Task: estimate the DFT-PBEsol result for an ultrathin sheet of SnPt₂S₂Te₃Se (uniaxial ε = +2.4% along the shortest lattice translation) (remark: doubtful).
Answer: VBM depth below vacuum 5.35 eV